- SbGaSe₂S, two-dimensional (2D) nanosheet, parallel-stacked bilayer, Se on top of S: HSEsol theoretical band gap 0.9 eV
- MgCdZn₂O₄ [P4/mmm], 2/2 superlattice: PW91 (remark: doubtful: so small a gap may close between the k-points) theoretical band gap 0.0 eV